First-principles data

formula & symmetry & case & method & remark & result \\
\hline
amorphous multicomponent oxide with In, Ga and Zn cations in a mole ratio of 1:3:6 & - & O atom (bonded to 1 In, 1 Ga and 2 Zn; 3.04 Å from the defect) at interstitial H (charge -1; as H on metal; nearest metals Zn at 1.7 Å, Zn at 1.7 Å, Ga at 2.6 Å, Zn at 2.7 Å and Ga at 3.0 Å) & r2SCAN & not checked against measurements; a learned potential made the glass; usually not the lowest form at this charge; without the cell's charged background, about 0.2 eV higher per unit of positive charge; with the core hole its sign may differ & initial-state contribution to the O 1s binding energy shift from the average over O atoms in the defect-free film 0.12 eV; initial-state ΔBE(O 1s) vs. the same atom without the defect -0.20 eV \\
α-quartz SiO2 & - & Pt_i, total magnetic moment 1 μB for q = -1 and 0 μB for q = -2, metastable configuration at q = -1 & r2SCAN & one charge is never the lowest (negative U); such barriers missed their lab check, and real ones can be far lower & classical e⁻ capture barrier (CCD curve crossing, q_initial = -1) 1.36 eV; Eb (Marcus), electron capture, q = -1 1.10 eV; activation barrier for capture of a hole at charge -2, Marcus model 1.72 eV \\
the aqueous equilibrium [WOF(OH)2(H2O)2] + HF ⇌ [WOF2(OH)(H2O)2] + H2O & - & - & PBE0-D3(BJ)/SMD//B3LYP-D4 with no outer waters & not checked against measurements, and ωB97M-V/SMD's mean absolute error on binding constants is 8.1 log units & log K value for the reaction at 25 °C 5.1 \\
TiSi2(001) (Strukturbericht C54, clean surface) & - & F atom (bonded to C, and to Ti of the surface) of intact adsorbed hexafluoroacetylacetone (enol), adsorption density 0.64 nm⁻² & RPBE ΔSCF on r2SCAN+rVV10 geometries & not checked against measurements; the thin slab distorts; the surface is metastable, as it has a lower form & core-level F 1s binding-energy shift (relative to F bonded to C in gaseous Hhfac, 1.34 Å from its heavy neighbour, after adding the adsorbate-free surface's work function) -2.46 eV \\
amorphous InGaZnO4 quenched at 270 K/ps & - & Ga atom (bonded to 4 O; 3.24 Å from the defect) at an O vacancy (charge 0; the missing O was bonded to 2 In and 1 Zn; nearest metals Zn at 1.7 Å, In at 1.8 Å, In at 2.3 Å, Ga at 3.2 Å and Ga at 3.2 Å) & r2SCAN & such values missed their lab check; a learned potential made the glass & ⁷¹Ga quadrupole coupling C_Q (eQV_zz/h) 21.7 MHz; electric field gradient asymmetry parameter 0.82 \\
Σ21 (541)[-111] symmetric tilt grain boundary in diamond-cubic Si & - & - & r2SCAN & not checked against measurements; may depend on the cell's size & reversible work of separation into plain, relaxed crystal faces 2.86 J/m2 \\
EtNH2 adsorbed on bare RuAl(110) & - & molecularly adsorbed at 1.00 per nm² & r2SCAN+rVV10 & - & shortest bond length between an N atom of the adsorbate and an Ru atom of the surface 2.23 Å; largest change in C-H bond length on adsorption 0.020 Å; largest change in C-N bond length on adsorption 0.018 Å \\
bond-cleaving attack of water, assisted by F⁻, on the Si–N bond of the Si3N4 cluster model SiF3-N(SiH3)2 in the aqueous phase & - & 3 additional explicit water molecules, 1 M etchant, associative mechanism & r2SCAN-D4/SMD//B3LYP-D4 & this method missed its lab check & free energy of the adduct INT4 relative to the isolated reactants at 25 °C -24.0 kJ mol⁻¹; ΔG of the fifth intermediate (adduct) vs. separated reactants at 25 °C 9.5 kJ mol⁻¹; G(product complex) − G(separated reactants) at 25 °C -35.7 kJ mol⁻¹ \\
the reaction Si(CH3)(N(CH3)2)* → N(CH3)2* + SiCH3* on Mo(110) & - & - & optB88-vdW//rev-vdW-DF2 & the same calculation in rev-vdW-DF2 missed its lab check & activation energy from the adsorbed reactant 0.26 eV \\
insertion reaction WF6 + SiH2 → W(SiH2F)F5 in the gas phase & - & - & r2SCAN-D4//ωB97X-D3(BJ) & the same calculation in ωB97M-V missed its lab check on activation energies & activation enthalpy at 298 K relative to the separated reactants on the singlet surface -4.5 kJ mol⁻¹ \\
gas-phase dissociative ionization e⁻ + iPrCpH → C5H5⁺ (SMILES [C]1=CC=CC1) + iPr + 2 e⁻ & - & parent molecule: 1-isopropylcyclopentadiene & B2GP-PLYP-D3(BJ)//ωB97X-D3(BJ) & this method's mean absolute error is over its lab check's limit; a ground state's spin is unsure & thermochemical onset at 0 K 12.70 eV \\
(Ga + Ta)-doped rutile TiO2 (8-f.u. cell, Ti sites substituted with 4 Ga and 4 Ta) & - & lowest arrangement found, stress-free, space group P-421m, the ideal rutile cell's axes a ≤ b, single domain at 0 K and fixed strain & r2SCAN+rVV10 with PBEsol's Born charges and ε∞ & this method missed its lab check; undoped rutile TiO2 comes out much too soft & secant permittivity along b between ±1 MV/cm 34.2; P_ind along b at 1 MV/cm 2.94 μC/cm²; energy storage density at 1 MV/cm along b 1.47 J/cm³ \\
YGa6 & P4/nbm & r2SCAN structure & PBEsol & - & ballistic-limit conductance per cross-sectional area, current crossing the (001) plane 0.214 ×10¹⁵ S/m²; ballistic-limit conductance per cross-sectional area, current crossing the (100) plane 0.320 ×10¹⁵ S/m²; ballistic-limit conductance per cross-sectional area, current crossing the (110) plane 0.362 ×10¹⁵ S/m²; ballistic-limit conductance per cross-sectional area, current crossing the (101) plane 0.291 ×10¹⁵ S/m²; ballistic-limit conductance per cross-sectional area, current crossing the (111) plane 0.329 ×10¹⁵ S/m² \\
amorphous Al2O3 with a surface OH density of 7.2 nm⁻² & - & Cl atom (bonded to Zr; one of 3 alike) of intact adsorbed ZrCl4, adsorption density 0.90 nm⁻² & r2SCAN ΔSCF on r2SCAN+rVV10 geometries & not checked against measurements; one small patch, and a learned potential made the glass; the surface is metastable, as it has a lower form; a bond of the surface opens & Cl 2p3/2 binding energy shift relative to Cl bonded to Zr in gas-phase ZrCl4 -2.95 eV; Cl 2p3/2 XPS shift due to initial-state effects, relative to Zr-bound Cl in ZrCl4 vapor -2.06 eV; final-state contribution to the Cl 2p3/2 core-level shift relative to Cl bonded to Zr in gas-phase ZrCl4 -0.89 eV \\
monoclinic HfZrO4 & Pc & Va_Hf-Va_O associate, polar orthorhombic phase, Hf and Zr in alternate (001) planes, charge -1, spin 1/2, on the O site with 2 Hf and 1 Zr at a mean 2.11 Å, about C1 symmetry, nucleus: Zr with 7 O at 2.10 to 2.25 Å, 2.1 Å from the atom with the most spin & HSE06 & this charge is never the stable one; the isotropic part lacks core polarization & b(⁹¹Zr) (axial hf coupling, A∥ = a + 2b) -0.84 MHz \\
reaction AlH2(AsH3)(g) → AlH(AsH3)(g) + H(g) & - & - & r2SCAN-D4//ωB97X-D3(BJ) & not checked against measurements & bond dissociation energy at 0 K 2.57 eV \\
polar orthorhombic (Pca21) ZrO2 with S on 3.12% of the anion sites & - & at zero stress, Zr32O62S2 supercell without domain walls, tensor axes: 1 long axis, 3 along P (P = 0 in fluorite) & PBEsol & not checked against measurements & stiffness tensor element c44 70 GPa; stiffness tensor element c55 85 GPa; stiffness tensor element c66 118 GPa \\
tetragonal ZrO2 in P42/nmc with La at 3.12% and Y at 3.12% of the cation sites and O vacancies at 1.56% of the O sites for charge neutrality & - & fully relaxed Zr30LaYO63 supercell, one special quasi-random structure & r2SCAN+rVV10 & not checked against measurements & calculated band gap (counting any defect levels) 4.49 eV \\
gaseous Bi(OtBu) & - & name: (tert-butoxo)bismuth & binary-encounter-Bethe (BEB) theory on Hartree-Fock orbitals with an ωB97M-V threshold & not checked against measurements & maximum total electron-impact ionization cross section 16.7 Å²; electron energy at the peak of the ionisation cross section 70 eV \\
Σ5 (310)[001] symmetric tilt grain boundary of Cu3Au-type Al3Sc with substitutional Cl on Sc sites & - & 0.95 solute atoms/nm² & PBEsol & not checked against measurements & energy of segregation from the same kind of site in bulk Al3Sc to the most stable site (negative if bound) -1.51 eV \\
the Σ5 (310)[001] symmetric tilt grain boundary in bcc Ta & - & - & r2SCAN & may depend on the cell's size & r_void,max (void center to nearest nucleus) 2.14 Å \\
anation of aqueous [HfCl4(H2O)2] by Cl⁻ to give [HfCl5(H2O)]⁻ and H2O & - & - & r2SCAN-D4/SMD//B3LYP-D4 with no outer waters & the same calculation in ωB97M-V/SMD missed its lab check; the method's mean absolute error on like measurements is 8.8 log units & log₁₀ K_bind (25 °C) 7.3 \\
gas-phase oxidative addition Ru(PhEt) + NH3 → RuH(PhEt)(NH2) & - & PhEt: ethylbenzene & PW6B95-D3(BJ)//ωB97X-D3(BJ) (ωB97X-V for some structures) & the same calculation in ωB97M-V missed its lab check on transition metals' reaction enthalpies & reaction enthalpy ΔHr (298 K) -158.6 kJ mol⁻¹ \\
gaseous GeCl2(NEtMe) & - & name: dichloro(ethylmethylamido)germanium & ωB97M-V without VV10//ωB97X-D3(BJ) & not checked against measurements & static isotropic electronic polarizability α_iso 17.2 Å3 \\
SnH2⁻ + NH3 channel of dissociative attachment to SnH2(NH3) in the gas phase & - & - & PBE0-D3(BJ)//ωB97X-D3(BJ) & not checked against measurements & thermochemical onset at 0 K -0.39 eV \\
the aqueous conversion of [HfCl2(H2O)5]²⁺ (distorted pentagonal bipyramidal, singlet) to [HfCl2(H2O)6]²⁺ (dodecahedral, singlet) & - & balanced by liquid water & LC-ωPBE-D3(BJ)/SMD//B3LYP-D4 with no outer waters & not checked against measurements & standard ΔG at 25 °C 2.8 kJ mol⁻¹ \\
hexagonal GaN & P6_3mc & (10-10) IDB*, 2% in-plane biaxial compression & PBEsol on r2SCAN geometries & not checked against measurements & fault energy per unit area 397 mJ/m² \\
amorphous In2O3 & - & O atom (of a hydroxyl; neighbours In at 2.17 Å (which has 6 O), In at 2.35 Å (6 O); H at 0.995 Å; 0.99 Å from the defect) at interstitial H (charge +1; as a hydroxyl; nearest metals In at 2.4 Å, In at 2.4 Å, In at 2.8 Å, In at 2.9 Å and In at 3.3 Å) & r2SCAN with a full core hole & such values missed their lab check; a learned potential made the glass & O K-edge absorption onset shift relative to the same atom without the defect 1.62 eV; O K-edge XAS spectral centroid relative to that of the same atom in the absence of the defect 1.51 eV \\
β-Si3N4(0001) with 6.0 F and 6.0 NH per nm² & - & ligand transfer F* + Sn(acac)2 → acac* + SnF(acac), which hands acac to a top Si atom (originally bonded to 3 N and 1 F), 1.50 nm² cell & r2SCAN+rVV10 & the product has a lower form & ΔZPE of reaction (separated reactants → separated products) -0.02 eV \\
NaCl-type MgO with 4 Be substituted for Mg per 16 formula units & - & one quasi-random cell, (001) film clamped to the lattice of NbN, space group P1, pseudocubic axes a ≤ b & PBEsol & the same calculation in r2SCAN+rVV10 missed its lab check; the rock-salt cell is far from its ideal form; r2SCAN+rVV10 missed a lab check of how strain shifts anatase's soft mode & soft-mode frequency (E ∥ a) 169 cm^-1; polar soft-mode frequency ωSM along b 114 cm^-1; wavenumber of the soft transverse optical phonon polarised along c 566 cm^-1; fraction of the a-axis ionic permittivity due to the soft mode 0.09; Δε_soft/ε_ion along b 0.15; Δε_soft/ε_ion along c 0.10 \\
an isolated pair of neutral Kr and Hg atoms & - & lowest electronic state found, classical scattering by the repulsive part of the potential, by centre-of-mass energy & scalar-relativistic ωB97M-V & not checked against measurements & σm at 100 eV 5.33 Å²; σm at 300 eV 3.40 Å²; σm at 1000 eV 1.94 Å²; σm at 3000 eV 1.06 Å² \\
monoclinic ZrO2 & P2_1/c & Rh_Zr, total magnetic moment 1 μB for q = -4 and 0 μB for q = -5, metastable configuration at q = -4 & HISS & one charge is never the lowest (negative U); it has rearranged away from the named sites; a lower electronic state was found; one vibration describes it poorly; the host also self-traps holes; such barriers missed their lab check, and real ones can be far lower & activation barrier for capture of a hole at charge -5, Marcus model 2.38 eV \\